r²SCAN gives a neutral P vacancy (next to 4 In) in In3GaP3As (Amm2) (32-atom cell) an avg. 1NN radial relaxation around the defect (+ outward, − inward) of -0.298 angstrom and a max. displacement of host atoms of 0.408 angstrom. PET-OMAD-S (machine-learned potential) gives a neutral lead interstitial in PbCl2 (Fm-3m) (24-atom cell, Pb-rich growth conditions) (remark: doubtful: it includes the strain energy of another functional's geometry) a formation enthalpy of 2.09 eV. HSE06 gives Zn6Cu6Mg(10-11) (P6/mmm) (11.4 Å slab) a workfunction of 4.37 eV. GGA-PBEsol predicts that Mo12AlTi (P2/m) has a DOS near E_F (about ±0.4 eV) of 0.618 states/eV per atom and a mixing enthalpy with respect to R-3m TiMo6 and R-3m AlMo6 of 0.958 meV atom⁻¹. r²SCAN predicts that MnAlSi (Pnma) has a lattice parameter along the a axis of 6.014 angstrom, a lattice parameter b of 3.022 angstrom and a lattice parameter c of 7.819 angstrom. HSE06 predicts that the (001) surface of Ni2PtF8 (C2/m) (12.5 Å film) (remark: not the ground state) has a magnetic moment of 0.36 μB/atom. r2SCAN+SOC predicts that Y5S6 (C2/m) has a DOS near E_F (about ±0.4 eV) of 0.349 states/eV per atom. r²SCAN gives CuBSSe (Cc) an average volume per atom of 15.4 Å^3/atom. HSE06 predicts that AgMgCsS2 (Cmme) has a lattice parameter along the a axis of 6.278 angstrom, a lattice parameter b of 14.37 angstrom, a lattice parameter c of 6.250 angstrom, a ρ_calc of 3.879 g/cc, a mean distance to the closest neighbouring atom of 2.635 angstrom and an avg. distance from Mg to its 4 NNs of 2.469 angstrom. HSE06 gives NiNbB2(001) (Pnma) (8.1 Å slab) a calculated energy band gap of 0.00 eV. HSE06 predicts that a neutral S vacancy (next to 6 Pb) in MgPb2S2Se (P3m1) (24-atom cell) has an avg. 1NN radial relaxation around the defect (+ outward, − inward) of -0.080 angstrom and a max. displacement of host atoms of 0.115 angstrom. HSE12s predicts that iron substituting for manganese in Ni5Mn2Si (Pbam) (sublattice concentration 1/8) has a DOS near E_F (about ±0.4 eV) of 0.123 states/eV per atom, a spin polarization P close to the Fermi level of 66.94 %, a net μ_spin per cell of 49.25 μ_B and a maximum site-projected spin moment of 4.112 μ_B. PET-MAD-S 1.6 (machine-learned potential) predicts that a neutral hafnium vacancy in Al3RuHf2 (R-3m) (24-atom supercell, referenced to the pure elements) has a formation enthalpy of 3.52 eV. HSE06 predicts that Al2FeMn(110) (Fm-3m) (4.1 Å slab) (remark: doubtful: it includes the strain energy of another functional's geometry) has a specific surface energy of 1.02 J/m^2. r2SCAN+rVV10 gives Ga2CoIr (P4/mmm) a magnetic moment of 0.14 μB/atom. PBEsol+D3(BJ) predicts that GaAlS2Se (Cm) has a conduction-band effective mass of 0.24 m₀. r²SCAN gives Sr2RuNiSi2 (P-4m2) an elastic stiffness c33 of 33.47 GPa, an elastic stiffness c44 of 19.99 GPa, a Hill-averaged Poisson ratio of 0.192, an isotropic aggregate V_P of 4.184 km/s, an aggregate shear-wave velocity V_S of 2.583 km/s and a Θ_D (elastic) of 293.9 K. vdW-DF3-opt1 predicts that Ir6Ta7(10-11) (R-3m) (13.4 Å slab) has a workfunction of 4.75 eV. HSE06+D3(BJ) predicts that a freestanding sheet of PtZrSe2Te2 (Cm) (layer count 1) has a calculated smallest direct gap of 1.176 eV. r2SCAN+D3(BJ)-ATM gives Ru2SrSiP(100) (I4mm) (4.1 Å slab) a workfunction of 3.87 eV. PET-MAD-S 1.6+D3(BJ) (machine-learned potential) predicts that Sc2CF2 MXene (P-3m1) has an average volume per atom of 12.4 Å^3/atom. r2SCAN+SOC gives a neutral indium vacancy (9-fold site) in In5Rh (I4/mcm) (24-atom cell, In-rich growth conditions) (remark: doubtful) a formation enthalpy of 0.34 eV. r2SCAN+D3(BJ) predicts that a neutral tantalum vacancy (site 2 of 2) in MoNb2Ta2Se10 (R3m) (45-atom supercell, referenced to the pure elements) has a formation enthalpy of 4.61 eV. r²SCAN predicts that a neutral V vacancy in RbVBr3 (P63/mmc) (30-atom cell, from the pure elements) has a formation enthalpy of 1.36 eV.